compound & symmetry & system & theory & remark & result & experiment \\
\hline
WGeSi & - & thin film exposing the (100) face, approx. thickness 8 Å, Sn instead of the outermost Ge & DFT (PBE) & - & workfunction 4.56 eV & - \\
ordered Sc₀.₆Al₀.₄N & R3̄m & neutral Sc monovacancy (site 2 of 2), vs. pure elements, 40 atoms/cell & DFT (PBE) & - & formation enthalpy 9.12 eV & - \\
CdSn₂O₃ (cadmium tin oxide) & C2/m & (100) slab, 9.1-Å-thick slab & r2SCAN meta-GGA & - & electron affinity χ 2.83 eV & - \\
SnGeSiN4 & P21/m & (010) surface, 6.2 Å film & DFT (PBE) & doubtful: it includes the strain energy of another functional's geometry & surface energy σ 1.67 J/m2 & - \\
ordered Al₀.₇₅In₀.₂₅ & Pm3̄m & - & DFT (PBEsol) & doubtful: it includes the strain energy of another functional's geometry & formation energy per atom 0.14 eV per atom & - \\
Ru-Rh-Ni-Al compound Ru₂RhNiAl₄ & Pmm2 & neutral Rh monovacancy, vs. pure elements, 32 atoms/cell & MACE-MPA-0 (machine-learned potential) & - & formation enthalpy 2.30 eV & - \\
Ca₂HfRuO₆ (calcium hafnium ruthenium oxide) & I4/m & - & MACE-MPA-0 (machine-learned potential) & - & max. Γ phonon freq. (computed cell) 780.1 cm^-1 & - \\
Al₃Ga₃PN₅ & P1 & - & DFT (PBE) & - & theoretical largest spacing between adjacent energy levels near the Fermi level 1.694 eV; theoretical ε(lowest unoccupied) − ε(highest occupied) 1.694 eV & - \\
BaTiO₃ (barium titanium oxide) & Pm & neutral Ba monovacancy, 30 atoms per supercell & DFT (PBE) & - & mean outward relaxation of the nearest neighbours around the defect 0.043 angstrom; largest displacement of a host atom 0.111 angstrom & - \\
GaAl3N4 & Pm & Zn substituting for Al (site 3 of 3), 1 in 12 & PET-OMat-S (machine-learned potential) & - & substitutional energy 3.77 eV & - \\
Ta₂F (tantalum fluoride) & Fmmm & Se dopant on a F site, substitution level 1/12 & r2SCAN+D3(BJ)-ATM & doubtful: it includes the strain energy of another functional's geometry & substitutional energy 2.55 eV & - \\
Al4PAs3 & Pmm2 & - & DFT-LDA & - & theoretical largest spacing between adjacent energy levels near the Fermi level 1.180 eV; theoretical ε(lowest unoccupied) − ε(highest occupied) 1.180 eV & - \\
rhombohedral LaAlO₃ & R3̄c & - & DFT (PBEsol) & doubtful: it includes the strain energy of another functional's geometry & formation energy per atom -3.46 eV per atom & formation enthalpy -3588 kJ/mol for La2Al2O6 (298 K) \\
orthorhombic LaInO3 & Pnma & P substituting for O (4-fold site), 4.17% P & DFT (PBE) & - & lattice parameter a 6.015 angstrom; cell length b 8.554 angstrom; lattice parameter c 5.820 angstrom; average nearest-neighbor distance at the 4-coordinate dopant site 2.647 angstrom; ΔV_atom/V_atom 3.435 % & - \\
(010)-oriented BiSb₃S₂Te₄ surface & Cm & 8.3-Å-thick slab & DFT (PBE) & - & electron affinity χ 3.94 eV & - \\
Ag₅Pb₂O₆ (silver lead oxide) & P3̄1m & Sn dopant on a Pb site, substitution level 1/4 & r2SCAN meta-GGA & - & lattice parameter a 5.915 angstrom; lattice parameter c 6.444 angstrom; average nearest-neighbor distance at the 6-coordinate dopant site 2.106 angstrom; ΔV_atom/V_atom -1.759 % & - \\